First-principles data

1. Hf4GaSe8 (space group F-43m): TPSS mean density of states in a window of roughly ±0.4 eV centred on EF 0.437 states/eV per atom
2. Rb2CuBrCl2I (space group Amm2): PBEsol (remark: not the ground state) ΔEf -1.27 eV/atom
3. Pb2FeH6 (space group Fm-3m): PBEsol (remark: doubtful) static dielectric constant ε0 103.5
4. CaPdSi2Ge (space group I4mm): RPA@r²SCAN ΔEf -0.42 eV/atom
5. Pd5Ag2S (space group I4mm): MS-B86bl volume per atom 15.8 Å³ per atom
6. TiTa2NiSi4 (space group Pmm2), at 6 GPa: PBEsol longest Ti bond length in the first coordination shell 2.843 Å, relative volume change -3.540 %
7. Ti4VGe3 (space group I4/mcm), +2.4% uniaxial strain along [110]: PBEsol volume per atom 15.2 Å³ per atom
8. ordered Cd0.5Hg0.25Mg0.25Te (space group Cm): PET-OMat-S (machine-learned potential) bulk elastic modulus 34 GPa
9. Mn2GeSe4 (space group I-42m), -0.8% uniaxial strain along [001]: PBEsol ⟨ε⊥⟩ 0.497 %
10. Cs3Cl2Br (space group P-6m2), +0.8% uniaxial strain along [0001]: rSCAN (remark: doubtful) reciprocal of the direction-averaged inverse hole effective mass 4.160 m_e
11. AlAs (space group Cmcm): HSE06 mean density of states in a window of roughly ±0.2 eV centred on EF 0.289 states/eV per atom
12. Fe2Mo (space group P63/mmc): EAM (force field) volume per atom 13.1 Å³ per atom
13. PdPt2Si4 (space group R-3m): MACE-MPA-0 (machine-learned potential) bulk elastic modulus 152 GPa
14. MgCo2BiO6 (space group R3): TM mean density of states in a window of roughly ±0.2 eV centred on EF 0.383 states/eV per atom
15. TiSn3S8 (space group P3m1), -2% uniaxial strain along [1-100]: MVS computed energy gap 0.78 eV
16. Y2Zn2Cu (space group C2/m): LDA mean density of states in a window of roughly ±0.2 eV centred on EF 0.723 states/eV per atom
17. Sc5Ag4Si (space group P4/mmm): OFR2 ΔEf -0.33 eV/atom
18. CuPt4Ni3 (space group I4/mmm): PBEsol minimum optical phonon frequency ω_min at the Γ point (imaginary modes negative) 81.37 cm-1
19. SrCuMnGe2 (space group I-4m2), +3% uniaxial strain along [001]: MACE-MPA-0 (machine-learned potential) volume per atom 19.8 Å³ per atom
20. SbInO3 (space group Pnma): MS-PBEl threshold energy for strong absorption (10 per micrometer) 2.724 eV, reflectance (589 nm) 20.81 %, optical constant n at 589 nm 2.677, 589 nm extinction coefficient 0.008, optical constant n at 193 nm 2.243, 193 nm extinction coefficient 1.562
21. Sr2ZrTaO6 (space group Fm-3m), -1.5% uniaxial strain along [110]: LDA computed energy gap 0.00 eV
22. FeCd2SeTe2 (space group C2/m): MACE-MPA-0 (machine-learned potential) minimum optical phonon frequency ω_min at the Γ point (imaginary modes negative) -51.34 cm-1
23. Ba2VO3 (space group C2/m): rMS-RPBEl (remark: doubtful: it includes the strain energy of another functional's geometry) ΔEf -2.02 eV/atom
24. LiLa2FeO6 (space group R-3): r2SCAN (remark: not the ground state; doubtful) reciprocal of the direction-averaged inverse hole effective mass 1.511 m_e